Computed values

Formula	Space group	Case	Functional	Remark	Electron effective mass m* [m₀]
Ag1 Cd1 In2 Na1 S6 Zn1	Pm, no. 6	-	MVS	-	0.23
Br2 Cd1 I4 In1 Rb1	C2, no. 5	-	DFT-LDA	doubtful: it relaxed to a cell whose proportions differ from the given one's by over 8%	0.44
Mg2 Ni1 O6 Pd1	R3, no. 146	-	r2SCAN meta-GGA	doubtful: two programs disagree under PBEsol	4.49
Ag1 S1 Se1 Y1	R-3m, no. 166	-	rev-vdW-DF2	-	0.28
Co1 I3	R-3, no. 148	two-dimensional crystal, 1 layer	TM	doubtful	7.33
Cs2MgBr3Cl	Immm	-	DFT (PBEsol)	-	0.37
Cs1 K1 S1 Se1	P3m1, no. 156	-	HSE06 hybrid DFT	-	0.43
ordered Rb0.4Na0.6Br	C2/m, no. 12	-	r2SCAN meta-GGA	-	0.37
Al1 Ir1 Ru1 Ti1	F-43m, no. 216	-	TASK	-	0.29
β-CuCNS	R3m, no. 160	-	DFT (PBEsol)	-	1.31
Cd1 Cu2 Ge1 S1 Te3	Cm, no. 8	-	r2SCAN+D3(BJ)	doubtful: the gap is so narrow that the bands may be inverted	0.21
SrAgAuSnS4	C2	-	r2SCAN meta-GGA	-	0.38